rev-vdW-DF2 predicts that single-layer H-MoTe<sub>2</sub> atop polar single-layer CuBiP<sub>2</sub>S<sub>6</sub> (√3×√3 on 1×1 cells, rotated by 30°, the polar layer strained to fit, the polar layer's dipole away from H-MoTe2, which lies on its side without the Cu) (remark: not checked against measurements) has a valence band offset (H-MoTe2's edge minus the polar layer's) of 1.133 eV, a valence band edge of H-MoTe2 relative to the vacuum below the polar layer of -4.857 eV, a conduction band offset (H-MoTe2's edge minus the polar layer's) of 0.247 eV and a conduction band edge of H-MoTe2 relative to the vacuum below the polar layer of -3.712 eV.